Computed values

formula  system  theory  remark  result
low-cristobalite SiO<sub>2</sub> (101) facet terminated by single silanols at 4.9/nm²  C atom (in a molecule with no bond to the surface; bonded to 2 H and 2 C; C-C 1.52 to 1.53 Å) of intact adsorbed BuPO3H2, surface coverage 0.61 nm⁻²  r²SCAN ΔSCF on r²SCAN+rVV10 geometries  its lab check passed, but had no case like this  E<sub>B</sub>(C 1s) (adsorbate-free surface E<sub>vac</sub> = 0, calibrated to one experimental line) 290.34 eV
clean Ru(0001)  C atom (bonded to 3 H and C) of intact adsorbed EtI, surface coverage 0.99 nm⁻²  RPBE ΔSCF on r²SCAN+rVV10 geometries  its lab check passed, but had no case like this; at best metastable, as a reacted form is lower  C 1s core-level binding energy relative to E<sub>F</sub> (calibrated against one experimental peak) 284.82 eV